Simulation summary

Calculations on the reaction Ti(cyclo[CCHCHCHCH])(N(CH3)2)3* → Ti(N(CH3)2)3* + cyclo[CCHCHCHCH]* on N/Ti-terminated TiN(100) with RPBE//rev-vdW-DF2 (remark: no saddle, and the path may rise further) yield a barrier along the proposed path, relative to the adsorbed reactant of 1.18 eV.
Calculations on the reaction SiH2Br* → SiH2* + Br* on Si-terminated NbSi2(10-12) with r2SCAN+rVV10//rev-vdW-DF2 (remark: the same calculation in rev-vdW-DF2 missed its lab check; no saddle, as the path falls straight to the products) yield a barrier along the proposed path, relative to the adsorbed reactant of 0.26 eV.
Calculations on MoO((CH3)3CN)* → MoO* + (CH3)3CN* on the Mo(110) surface with rev-vdW-DF2 (remark: this method missed its lab check; a ligand is bound by another atom than usual; no saddle, and the path may rise further) yield a barrier along the proposed path, relative to the adsorbed reactant of 0.39 eV.
With rev-vdW-DF2, we obtain for Co(PF3)3(a) → Co(PF3)2(a) + PF3(a), CoSi(100), Co/Si termination (remark: this method missed its lab check; no saddle, as the path falls straight to the products) a barrier along the proposed path, relative to the adsorbed reactant of 0.13 eV.
Calculations on O–Si bond cleavage in adsorbed SiO, leaving O* and Si*, on Al3Ti(110) with Al termination with RPBE//rev-vdW-DF2 (remark: no saddle, as the path falls straight to the products; the top lies below the separated reactants or products) yield a barrier along the proposed path, relative to the adsorbed reactant of -0.12 eV and an energy of the highest point on the proposed path relative to the gas-phase reactant of -2.00 eV.
Calculations on the reaction Ru(acac)2(CO)* → Ru(acac)(CO)* + acac* on Al-terminated RuAl(100) (acac: acetylacetonate) with RPBE//rev-vdW-DF2 (remark: no saddle was found on the path) yield a barrier along the proposed path, relative to the adsorbed reactant of 0.71 eV.
Calculations on the dissociation of adsorbed Al(CH3)2Cl into adsorbed Al(CH3)2 and Cl on the Al/Sc-terminated Al3Sc(111) surface with rev-vdW-DF2 (remark: this method missed its lab check; no saddle, as the path falls straight to the products) yield a barrier along the proposed path, relative to the adsorbed reactant of 0.09 eV and an energy of the highest point on the proposed path relative to the gas-phase reactant of -1.34 eV.
Calculations on the reaction cyclo[CH(SiH2)CHCHCHCH]* → (Cp)* + SiH2* on Si-terminated hexagonal MoSi2(10-11) with rev-vdW-DF2 (remark: this method missed its lab check; no saddle was found on the path) yield a barrier along the proposed path, relative to the adsorbed reactant of 0.88 eV.